wurtzite-structure AlN containing 16.7 at.% calcium and 16.7 at.% silicon relative to total cations, (0001) film at 0% biaxial strain, one quasi-random Al32Ca8Si8N48 cell
functional: HSE06 on r2SCAN+rVV10 geometries
remark: this method missed its lab check
theoretical band gap (counting any defect levels): 3.67 eV

lutetium-doped wurtzite Ga₀.₇₅Sc₀.₂₅N (8.33% of cation sites), stress-free, one quasi-random Ga32Sc12Lu4N48 cell
functional: HSE06
remark: this method missed its lab check
theoretical band gap (counting any defect levels): 3.53 eV